YHf5In8 in Cm, middle pair; r²SCAN+SOC; DOS within ~0.4 eV of EF: 0.647 states/eV per atom
Nb5VMo6Si4 in C2; LDA; DOS within ~0.4 eV of EF: 0.478 states/eV per atom
Y3NiIn3Si2 in P31m, neutral Y antisite on the In site (Y_In), 27-atom simulation cell; HSE06; DOS within ~0.4 eV of EF: 0.377 states/eV per atom
Y6Zn3Si2Ge in C2/m; HSE06; DOS within ~0.4 eV of EF: 0.386 states/eV per atom; enthalpy of mixing ΔH_mix from the P4/mmm end members Y2ZnSi and Y2ZnGe: 0.100 meV/atom
L12 trinickel silicide, Cu on the Ni site (Cu_Ni), substituted fraction x = 1/24; PBEsol; DOS within ~0.4 eV of EF: 0.531 states/eV per atom
L12 titanium trialuminide in Pm-3m, Pt on the Al site (Pt_Al), substituted fraction x = 1/24; PBEsol; DOS within ~0.4 eV of EF: 0.501 states/eV per atom
Y6Ta12ON23 in Cm; PBEsol; DOS within ~0.4 eV of EF: 0.184 states/eV per atom
SnAsTe3, ultrathin sheet; HSE06; DOS within ~0.4 eV of EF: 0.356 states/eV per atom
YCuSi in Pmmm, neutral Y monovacancy (V_Y) (next to 4 Cu and 8 Si), 24-atom simulation cell; HSE06; DOS within ~0.4 eV of EF: 0.394 states/eV per atom
Ca2Pd3Ag in P63/mmc; TPSS; DOS within ~0.4 eV of EF: 0.414 states/eV per atom
TaCoAl in P-62m; mBEEF; DOS within ~0.4 eV of EF: 0.621 states/eV per atom
HfTaSi2C4 in P3m1, N substituting for C (next to 3 Hf and 1 Ta), 6.25% N; r2SCAN; DOS within ~0.4 eV of EF: 0.226 states/eV per atom